Simulation summary

Formula	Space group	Case	Method	Remark	Result
gaseous PdMe2(PMe3)	-	name: dimethyl(trimethylphosphine)palladium	ωB97M-V without VV10//ωB97X-D3(BJ)	not checked against measurements	α$_{iso}$ (static, electronic) 19.7 Å3
hydroxylated α-Al$_2$O$_3$(0001) (15.3 bridging OH/nm²)	-	C atom (in a molecule with no bond to the surface; bonded to O and Co; one of 2 alike) of intact adsorbed CoCp(CO)2, adsorption density 0.73 nm⁻²	r2SCAN+rVV10	-	C–O bond length 1.15 Å; C–Co bond length 1.71 Å; height relative to the topmost heavy atom of the surface before adsorption 3.0 Å
alpha-quartz SiO$_2$	-	boron-for-silicon substitution neighboring a hafnium-for-silicon substitution (B$_\text{Si}$–Hf$_\text{Si}$), charge 0, spin 1/2, about C1 symmetry, nucleus: Si with 4 O at 1.61 to 1.63 Å, 3.89 Å from the atom with the most spin	DD-PBE0 on HSE06 geometries	-	∫(ρ↑ − ρ↓) dV over the atom's Voronoi cell -0.001 electrons
amorphous In-Ga mixed oxide with a molar In-to-Ga ratio of 1:1	-	O atom (bonded to 2 In and 1 Ga; 3.00 Å from the defect) at an O vacancy holding one H (charge -1; as H on metal; the missing O was bonded to 2 In and 1 Ga; nearest metals Ga at 1.9 Å, In at 2.3 Å, In at 2.5 Å, In at 3.6 Å and Ga at 3.7 Å)	HSE06 on r2SCAN geometries	such values missed their lab check; a learned potential made the glass; it may ionize in a larger cell; metals trap two of the electrons, and in HSE06 such forms are almost never as stable as charge +1	¹⁷O quadrupolar coupling constant C_Q 3.97 MHz
zinc-blende InSb	F-43m	Ir on In's site	r2SCAN+rVV10	the spin is unsure	unpaired-electron count n$_{unp}$ at a net charge of +1 1; unpaired-electron count n$_{unp}$ at a net charge of 0 0.0; Ir site-projected magnetic moment inside the PAW augmentation sphere, defect charge +1 0.33 μB
SiO2 on Si0.5Ge0.5(001) strained to Si	-	Si atom (bonded to 3 O at 1.63 to 1.65 Å and 1 Si at 2.47 Å; 1.4 Å from the defect's centre; 5.9 Å into the amorphous SiO2 from the other interface) at an O vacancy (charge 0; 5.6 Å into the amorphous SiO2 from the interface) in a stack	HSE06 ΔSCF	atoms' shifts narrowly missed their lab check; one small model of the interface; the alloy is an ordered stand-in; the frozen core made Si's shifts 12% too large in test molecules; includes this model's interface dipole	Si 2p XPS peak shift towards higher binding energy from the mean peak position inside defect-free Si$_{0.5}$Ge$_{0.5}$ 3.59 eV
an extra N atom in amorphous Mo2C	-	in one cell, at the highest saddle of the easiest endless path, with nearby atoms Mo 1.95, Mo 1.96, Mo 2.03, Mo 2.17 Å away, without zero-point energy	RPBE on rescaled r2SCAN geometries	not checked against measurements; for H in metallic glasses such barriers are mostly above the measured ones; a learned potential made the glass	energy barrier to permeation per permeating atom measured from gas-phase N$_2$ 1.39 eV; diffusion energy barrier 2.01 eV
MoP	No. 187	vacancy-mediated palladium diffusion, P-site species + V_P pair, chemical-potential range cut off by elemental precipitation or spontaneous vacancies, stability against other compounds not imposed	optB86b-vdW on r2SCAN geometries	the same calculation in r2SCAN missed its lab check; diffusion in real samples may be far faster	E$_a$ for diffusion, equilibrium c$_v$, Mo-rich 3.43 eV; E$_a$ for diffusion, equilibrium c$_v$, P-rich 4.80 eV